DFT results

Compound  Space group  Functional  Result
BaFe2P4O14  C2/c  HSE06 hybrid DFT  computed energy gap 3.8 eV
Zn2Ag2Sr3  C2/m  r2SCAN meta-GGA  principal component of the electric field gradient at the silver site -5.74 ×10²¹ V/m²; Ag quadrupolar asymmetry parameter ηQ 0.98; principal component of the electric field gradient at the zinc site 4.30 ×10²¹ V/m²; Zn quadrupolar asymmetry parameter ηQ 0.66; absolute value of the nuclear quadrupole coupling constant of zinc 12.7 MHz; highest Zn NQR frequency 3.55 MHz